| Crystal | Space group | Method | Energy relative to the Pmm2 ordering [meV per atom] |
|---|---|---|---|
| W₂S₃Se | P2/m | PBE+D3(BJ) | -1.605 |